Simulation summary

[DFT (r2SCAN)] Zr6PdP2 (P-62m): ε2^inter(3 eV) = 13, ε2^inter(5 eV) = 11
[DFT (r2SCAN)] SrLa2In6 (P6/mmm): ε2^inter(3 eV) = 14, ε2^inter(5 eV) = 5.9
[DFT (r2SCAN)] Sc4PbC2S (P-6m2): ε2^inter(0.5 eV) = 2.0, ε2^inter(0.75 eV) = 1.9, ε2^inter(1 eV) = 3.6, ε2^inter(1.25 eV) = 9.2, ε2^inter(1.5 eV) = 10, ε2^inter(2 eV) = 15
[DFT (r2SCAN)] Zr5Hg3 (P4/mmm): ε2^inter(3 eV) = 15, ε2^inter(5 eV) = 8.4
[DFT (r2SCAN)] HfCo2Ir (P4/mmm): ε2^inter(3 eV) = 27, ε2^inter(5 eV) = 10
[DFT (r2SCAN)] YPt2Ge (Pnma): ε2^inter(0.5 eV) = 33, ε2^inter(0.75 eV) = 27, ε2^inter(1 eV) = 22, ε2^inter(1.25 eV) = 23, ε2^inter(1.5 eV) = 21, ε2^inter(2 eV) = 23
[DFT (r2SCAN)] PtInTeO6 (P4_2nm): ε2^inter(3 eV) = 3.9, ε2^inter(5 eV) = 4.2
[DFT (r2SCAN)] ZrV2B4 (Immm): ε2^inter(3 eV) = 15, ε2^inter(5 eV) = 11
[DFT (r2SCAN)] LaYSc2S4 (P2/m): ε2^inter(3 eV) = 1.4, ε2^inter(5 eV) = 5.0
[DFT (r2SCAN)] V2Mo2Al3 (R-3m): ε2^inter(0.5 eV) = 27, ε2^inter(0.75 eV) = 54, ε2^inter(1 eV) = 45, ε2^inter(1.25 eV) = 43, ε2^inter(1.5 eV) = 36, ε2^inter(2 eV) = 27
[DFT (r2SCAN)] Sr2PtGa2 (C2/m): ε2^inter(0.5 eV) = 71, ε2^inter(0.75 eV) = 45, ε2^inter(1 eV) = 29, ε2^inter(1.25 eV) = 21, ε2^inter(1.5 eV) = 15, ε2^inter(2 eV) = 13
[DFT (r2SCAN)] Zr3PN (Cmcm): ε2^inter(3 eV) = 10, ε2^inter(5 eV) = 8.3
[DFT (r2SCAN)] Mn4AuGaC2 (P-6m2): ε2^inter(0.5 eV) = 48, ε2^inter(0.75 eV) = 77, ε2^inter(1 eV) = 45, ε2^inter(1.25 eV) = 36, ε2^inter(1.5 eV) = 30, ε2^inter(2 eV) = 24
[DFT (r2SCAN)] SrNiRhAl5 (Imm2): ε2^inter(0.5 eV) = 69, ε2^inter(0.75 eV) = 41, ε2^inter(1 eV) = 40, ε2^inter(1.25 eV) = 29, ε2^inter(1.5 eV) = 19, ε2^inter(2 eV) = 13
[DFT (r2SCAN)] NiCuSn2 (Pmma): ε2^inter(0.5 eV) = 121, ε2^inter(0.75 eV) = 76, ε2^inter(1 eV) = 40, ε2^inter(1.25 eV) = 28, ε2^inter(1.5 eV) = 21, ε2^inter(2 eV) = 16
[DFT (r2SCAN)] LiBa2OsO6 (Fm-3m): ε2^inter(0.5 eV) = 2.0, ε2^inter(0.75 eV) = 0.20, ε2^inter(1 eV) = 0.01, ε2^inter(1.25 eV) = 0.00, ε2^inter(1.5 eV) = 0.00, ε2^inter(2 eV) = 0.88
[DFT (r2SCAN)] Cu8Zn2Si (C2/m): ε2^inter(3 eV) = 10, ε2^inter(5 eV) = 6.5
[DFT (r2SCAN)] ScNbSi2 (P2/c): ε2^inter(3 eV) = 13, ε2^inter(5 eV) = 10
[DFT (r2SCAN)] Mg3NiPd2In3 (P-62m): ε2^inter(0.5 eV) = 88, ε2^inter(0.75 eV) = 54, ε2^inter(1 eV) = 37, ε2^inter(1.25 eV) = 31, ε2^inter(1.5 eV) = 25, ε2^inter(2 eV) = 14
[DFT (r2SCAN)] Y2CuIn3 (P3m1): ε2^inter(3 eV) = 16, ε2^inter(5 eV) = 7.2
[DFT (r2SCAN)] Y3Ag2In3 (P-62m): ε2^inter(3 eV) = 13, ε2^inter(5 eV) = 5.0
[DFT (r2SCAN)] hexagonal Laves phase WBe2: ε2^inter(3 eV) = 20, ε2^inter(5 eV) = 12
[DFT (r2SCAN)] Sc2AlB2 (Cmmm): ε2^inter(3 eV) = 14, ε2^inter(5 eV) = 9.3
[DFT (r2SCAN)] Sm3Os (Pnma): ε2^inter(3 eV) = 16, ε2^inter(5 eV) = 6.0